{"compound": "WMoTe₄", "system": "isolated sheet, +2% biaxial strain in its plane", "method": "DFT-PBEsol", "average nearest-neighbor distance [Å]": 2.721, "thickness d from the bottommost to the topmost atom [Å]": 3.564, "minimum distance from Te to its nearest neighbors [Å]": 2.720, "distance from tellurium to the furthest atom in its first coordination sphere [Å]": 2.724}
{"compound": "InGaAsSb", "space_group": "Pmm2", "system": "+1.5% biaxial strain in the (010) plane, other dimensions held", "method": "DFT-r2SCAN", "average nearest-neighbor distance [Å]": 2.619, "minimum distance from In to its nearest neighbors [Å]": 2.675, "distance from indium to the furthest atom in its first coordination sphere [Å]": 2.817}
{"compound": "MoSeTe", "space_group": "P3m1", "system": "+4.5% shear strain between [11-20] and [0001]", "method": "rev-vdW-DF2", "average nearest-neighbor distance [Å]": 2.607, "minimum distance from Te to its nearest neighbors [Å]": 2.715, "distance from tellurium to the furthest atom in its first coordination sphere [Å]": 2.724}
{"compound": "PtAsF", "system": "isolated sheet, +3% uniaxial strain in its plane, at right angles to a shortest lattice vector", "method": "DFT-PBEsol", "average nearest-neighbor distance [Å]": 2.335, "thickness d from the bottommost to the topmost atom [Å]": 2.513, "minimum distance from Pt to its nearest neighbors [Å]": 2.307, "distance from platinum to the furthest atom in its first coordination sphere [Å]": 2.406, "in-plane transverse strain [%]": -1.167}
{"compound": "TiSnSe₄", "space_group": "P3m1", "system": "+2% biaxial strain in the (0001) plane, other dimensions held", "method": "PBE+D3(BJ)", "average nearest-neighbor distance [Å]": 2.655, "minimum distance from Se to its nearest neighbors [Å]": 2.599, "distance from selenium to the furthest atom in its first coordination sphere [Å]": 2.710}
{"compound": "InGaAl2O6", "space_group": "Cm", "system": "+3% biaxial strain in the (010) plane, other dimensions held", "method": "DFT-PBEsol", "average nearest-neighbor distance [Å]": 1.878, "minimum distance from Ga to its nearest neighbors [Å]": 1.838, "distance from gallium to the furthest atom in its first coordination sphere [Å]": 1.909}
{"compound": "HfTi₃Si₄", "space_group": "Pm", "system": "+2.25% shear strain between [100] and [010]", "method": "DFT-r2SCAN", "average nearest-neighbor distance [Å]": 2.485, "minimum distance from Hf to its nearest neighbors [Å]": 2.636, "distance from hafnium to the furthest atom in its first coordination sphere [Å]": 2.867}
{"compound": "VWS₂Se₂", "space_group": "P3m1", "system": "on the lattice of TaWS2Se2", "method": "PBE+D3(BJ)", "average nearest-neighbor distance [Å]": 2.440, "average nearest-neighbor distance at the 6-coordinate V site [Å]": 2.437}
{"compound": "CaPbRu₂O₆", "space_group": "I4̄2m", "system": "on the lattice of SrPbRu2O6", "method": "DFT-PBEsol", "average nearest-neighbor distance [Å]": 2.088, "average nearest-neighbor distance at the 8-coordinate Ca site [Å]": 2.582}
{"compound": "Pd2GeSi", "space_group": "Cm", "system": "on the lattice of Ni2GeSi", "method": "DFT (LDA)", "average nearest-neighbor distance [Å]": 2.321, "average nearest-neighbor distance at the 10-coordinate Pd site [Å]": 2.488}
{"compound": "IrCu₂NiAl₄", "space_group": "Pmm2", "system": "on the lattice of IrPt2NiAl4", "method": "DFT-PBEsol", "average nearest-neighbor distance [Å]": 2.561, "average nearest-neighbor distance at the 14-coordinate Cu site [Å]": 2.775}
{"compound": "Cr₄S₃OBr₄", "system": "isolated sheet, +0.5% biaxial strain in its plane", "method": "DFT-PBEsol", "average nearest-neighbor distance [Å]": 2.288, "thickness d from the bottommost to the topmost atom [Å]": 5.582, "minimum distance from O to its nearest neighbors [Å]": 2.064, "distance from oxygen to the furthest atom in its first coordination sphere [Å]": 2.165}
{"compound": "Al₂PSb", "space_group": "P4̄m2", "system": "+2.4% shear strain between [110] and [001]", "method": "DFT-PBEsol", "average nearest-neighbor distance [Å]": 2.466, "minimum distance from P to its nearest neighbors [Å]": 2.418, "distance from phosphorus to the furthest atom in its first coordination sphere [Å]": 2.432}
{"compound": "ScBiAl₂O₆", "space_group": "R3", "system": "on the lattice of ScBiFe2O6", "method": "DFT-PBE", "average nearest-neighbor distance [Å]": 1.996, "average distance from the Al site to its first coordination shell [Å]": 1.987}
{"compound": "La₂CoCuSb₄", "space_group": "P4̄m2", "system": "+1.5% biaxial strain in the (001) plane, other dimensions held", "method": "DFT-PBEsol", "average nearest-neighbor distance [Å]": 2.892, "minimum distance from La to its nearest neighbors [Å]": 3.254, "distance from lanthanum to the furthest atom in its first coordination sphere [Å]": 3.688}
{"compound": "SnSb2Te4", "system": "sheet, +3% biaxial strain in its plane", "method": "DFT-r2SCAN", "average nearest-neighbor distance [Å]": 3.098, "thickness d from the bottommost to the topmost atom [Å]": 10.78, "minimum distance from Sb to its nearest neighbors [Å]": 3.037, "distance from antimony to the furthest atom in its first coordination sphere [Å]": 3.231}